{"compound": "amorphous 2:1:1 indium-gallium-zinc oxide", "system": "O atom (bonded to 2 In and 1 Ga; 2.59 Å from the defect) at an O vacancy (charge +2; the missing O was bonded to 2 In and 2 Zn; nearest metals Zn at 2.2 Å, Zn at 2.4 Å, In at 2.5 Å, In at 2.7 Å and Ga at 2.9 Å)", "method": "DFT-r2SCAN", "remark": "not checked against measurements; a learned potential made the glass; includes a lasting rearrangement of the glass; without the cell's charged background, about 0.2 eV higher per unit of positive charge; with the core hole its sign may differ", "initial-state O 1s binding-energy shift (relative to its element's mean in the defect-free film) [eV]": -0.34, "initial-state O 1s binding-energy shift (relative to the same atom without the defect) [eV]": 0.44}
{"compound": "InGaZnO₄ (amorphous)", "system": "Ga atom (neighbours O at 1.78, 1.81 and 1.90 Å; nearest metal Zn at 2.77 Å; 1.73 Å from the defect) with the most spin in its sphere at an O vacancy (charge +1; the missing O was bonded to 2 Ga and 1 Zn; nearest metals Ga at 1.7 Å, Ga at 1.8 Å, Zn at 2.0 Å, In at 3.7 Å and Zn at 3.8 Å)", "method": "HSE06 on r²SCAN geometries", "remark": "not checked against measurements; a learned potential made the glass; this method's Ga and In couplings were 30 to 70% too small in two measured radicals; the isotropic part lacks core polarization; this form is never the stable one in HSE06", "isotropic ⁶⁹Ga hyperfine coupling [MHz]": 1114, "principal ⁶⁹Ga hyperfine value (smallest in size) [MHz]": 1058, "principal ⁶⁹Ga hyperfine value (middle in size) [MHz]": 1060, "principal ⁶⁹Ga hyperfine value (largest in size) [MHz]": 1223}